Computed values

1. AlCo (Pm-3m), stretched equally in all directions within (111), thickness unconstrained: RPBE (remark: not checked against measurements) first-peak true stress of the perfect crystal in biaxial tension 30.5 GPa, biaxial ε_eng at σ_peak 20 %
2. CdTe (F-43m), stretched equally in all directions within (110), thickness unconstrained: r²SCAN (remark: not checked against measurements; in r2SCAN an instability sets in before the peak) first-peak true stress of the perfect crystal in biaxial tension 6.46 GPa, biaxial ε_eng at σ_peak 16 %, ratio of theoretical strength to biaxial modulus (σ_th/M) 0.098
3. LiNbO3 (R3c), LiNbO3 prototype, isotropic in-plane tensile strain in (11-20), out-of-plane dimension relaxed: GGA-PBEsol (remark: not checked against measurements; in r2SCAN an instability sets in before the peak) first-peak true stress of the perfect crystal in biaxial tension 13.2 GPa, biaxial ε_eng at σ_peak 14 %